NaCsSe (space group P4/nmm)
functional: the RPA on a second structure type (on r2SCAN's orbitals)
RPA relative energy of the half-Heusler phase: 255 meV atom⁻¹

platinum manganese (space group P4/mmm)
functional: the RPA on formation and cohesion (on r2SCAN's orbitals)
RPA cohesive energy: 4.75 eV per atom

olivine cadmium orthogermanate
functional: r2SCAN+rVV10
shear modulus G: 39 GPa
Young's modulus E: 105 GPa

Hf15SiO32 (space group P1)
functional: HSE06 hybrid DFT
magnetic moment per atom: 0.00 μB per atom

orthorhombic bismuth orthoniobate
functional: r2SCAN meta-GGA
ΔE_f: -2.30 eV per atom

Ni2MgF6 (space group P4_2/mnm)
functional: r2SCAN+U
shear modulus G: 47 GPa
Young's modulus E: 125 GPa

argyrodite Li6O5PBr
functional: diffusion Monte Carlo on cohesion (with LDA's fixed nodes)
diffusion Monte Carlo cohesive energy: 4.54 eV per atom

KInO2 (space group R-3m)
functional: r2SCAN+rVV10
ρ: 5.40 g cm⁻³
energy above the convex hull of competing phases: -136 meV atom⁻¹
atomization energy per atom: 4.20 eV per atom